DFT results

Al at the Sn site of monolayer SnSe in its puckered, phosphorene-type phase (free-standing) by DFT-HSE06 (remark: such sites, shapes and spins missed their lab check) -> net spin polarization N_↑ − N_↓ in the +1 charge state 0.0 μ_B, shortest Al–Se bond length, charge state +1 2.39 Å, Bader (QTAIM) charge of the Al atom, q = +1 2.20 e, net spin polarization N_↑ − N_↓ in the 0 charge state 1 μ_B, shortest Al–Se bond length, charge state 0 2.38 Å, Bader (QTAIM) charge of the Al atom, q = 0 2.19 e
interstitial H near the interface of ZrO2/SiO2 on Si(001), 1.6 Å into the amorphous ZrO2 from interface 3, the second interface of SiO2 with ZrO2, bonded to 1 O at charge +1, bonded to 2 Zr at charge -1 by DFT-HSE06 (remark: one site in one model; its depth differs with its charge) -> M_tot (spin) for charge state -1 0.00 μ_B, H–Zr bond length, the shortest bond of the H atom, in charge state -1 1.976 Å, IAO partial charge on H (charge state -1) -0.28 e
substitutional N on an O site near the amorphous HfO₂/amorphous InGaZn₄O₇ interface, 2.8 Å into the amorphous HfO2 from interface 2, at a site bonded to 3 Hf + 1 Zn by DFT-HSE06 (remark: one site in one model) -> M_tot (spin) for charge state +2 1 μ_B, N–O bond length, the shortest bond of the N atom, in charge state +2 1.340 Å, IAO partial charge on N (charge state +2) -0.33 e, largest Hirshfeld-projected spin on any one atom, an N atom, charge state +2 0.57 μ_B
a Ga vacancy near the interface of HfO2 on GaAs(110), 5.0 Å into the GaAs from interface 2, the lower (110) face of GaAs against HfO2, at a site bonded to 4 As by DFT-HSE06 (remark: one site in one model) -> M_tot (spin) for charge state -2 1 μ_B, shortest As-As distance across the vacancy in charge state -2 3.43 Å, largest Hirshfeld-projected spin on any one atom, an As atom, charge state -2 0.51 μ_B
substitutional Hf on an In site near the amorphous HfO₂/amorphous In₂O₃ interface, 1.2 Å into the amorphous In2O3 from interface 1, at a site bonded to 5 O by DFT-HSE06 (remark: one site in one model) -> M_tot (spin) for charge state +1 0.00 μ_B, Hf–O bond length, the shortest bond of the Hf atom, in charge state +1 2.041 Å, IAO partial charge on Hf (charge state +1) 1.59 e
Al₂O₃/In₀.₅Ga₀.₅As(110) with As_Ga near the interface, 5.0 Å into the In0.5Ga0.5As from interface 2, the lower (110) face of In0.5Ga0.5As against Al2O3, at a site bonded to 4 As by DFT-HSE06 (remark: one site in one model) -> M_tot (spin) for charge state 0 0.00 μ_B, nearest-neighbour distance of the As atom (As–As), q = 0 2.579 Å, IAO partial charge on As (charge state 0) 0.21 e
missing O atom with H added, near the boundary of amorphous HfO₂ on amorphous Al₂O₃, 1.9 Å into the amorphous HfO2 from interface 1 by DFT-HSE06 (remark: one site in one model) -> M_tot (spin) for charge state +1 0.00 μ_B, H–Hf bond length, the shortest bond of the H atom, in charge state +1 2.081 Å, IAO partial charge on H (charge state +1) -0.35 e
one HCl molecule on free-standing monolayer 1H-MoS₂ with a hole of one ring (three Mo and three S columns), dissociated and chemisorbed by HSE06-D3(BJ) on r2SCAN+rVV10 geometries (remark: one such state, which may not be the lowest) -> total m_spin 2 μ_B, maximum magnitude of an atomic moment opposed to the main moment, PAW-sphere integrated 0.28 μ_B, largest magnitude among the atomic moments, PAW sphere 1.67 μ_B, calculated electronic bandgap at the Gamma point (periodic sheet, 72 atoms) 0.84 eV